Calculations on the reaction Nb(Cp)* → Nb* + (Cp)* on Si-terminated NbSi2(10-12) with harmonic transition-state theory on rev-vdW-DF2 (remark: this method missed its lab check on barriers; the surface itself rearranges; a much lower path may exist; DFT didn't follow the whole path) yield a log10 kb (s⁻¹ per site, unit coverages) at 300 °C of 4.5.
With harmonic transition-state theory on optB88-vdW//rev-vdW-DF2, we obtain for the reaction TiCl4* + H* → TiCl3* + HCl* on Si-terminated C49-TiSi2(021) (axes a < c < b) (remark: the same calculation in rev-vdW-DF2 missed its lab check on barriers; the surface itself rearranges; the path may rise further; only an estimate, as no saddle converged) a log10 kb (s⁻¹ per site, unit coverages) at 300 °C of 10.8.
Calculations on the surface step MoF₆* + Zn* → MoF₅* + ZnF* on the (110) face of molybdenum with harmonic transition-state theory on RPBE//rev-vdW-DF2 (remark: only an estimate, as no saddle converged; further bonds break past the saddle) yield a log10 kb (s⁻¹ per site, unit coverages) at 300 °C of -0.4.
Calculations on bond scission in SiHF₃* yielding SiHF₂* + F* on hexagonal MoSi₂(101̄1) terminated by Si atoms with harmonic transition-state theory on rev-vdW-DF2 (remark: this method missed its lab check on barriers; the surface itself rearranges; a pose with a barely broken bond is lower) yield a log10 kb (s⁻¹ per site, unit coverages) at 300 °C of 3.4.
Calculations on the elementary step MoO(NH₂)Cl₄* → MoO(NH₂)Cl₃* + Cl* on β-Mo₂N(001) (Mo/N termination) with harmonic transition-state theory on r²SCAN+rVV10//rev-vdW-DF2 (remark: the same calculation in rev-vdW-DF2 missed its lab check on barriers) yield a log10 kb (s⁻¹ per site, unit coverages) at 300 °C of -11.1.
Calculations on the reaction Al(CH3)2Cl2* → Al(CH3)2Cl* + Cl* on Al/Co-terminated CoAl(110) with harmonic transition-state theory on RPBE//rev-vdW-DF2 yield a log10 kb (s⁻¹ per site, unit coverages) at 300 °C of 11.0.
Calculations on the reaction Ru(cod)(CO)3* + O* → Ru(CO)3* + cyclo[CH(O)CH2CH2CHCHCH2CH2CH]* on Ru(0001) (cod: 1,5-cyclooctadiene) with harmonic transition-state theory on RPBE//rev-vdW-DF2 (remark: the barrier may be too low, as DFT didn't follow the whole path; a much lower path may exist; only an estimate, as no saddle converged) yield a log10 kb (s⁻¹ per site, unit coverages) at 300 °C of -10.4.
With harmonic transition-state theory on r²SCAN+rVV10//rev-vdW-DF2, we obtain for the reaction Rh(CH3C(O)CHC(CH2)O)(C2H4)2* → Rh(C2H4)2* + CH3C(O)CHC(CH2)O* on Rh(211) (remark: the same calculation in rev-vdW-DF2 missed its lab check on barriers; a pose with a barely broken bond is lower; the slab's lower magnetic state isn't used) a log10 kb (s⁻¹ per site, unit coverages) at 300 °C of 3.3.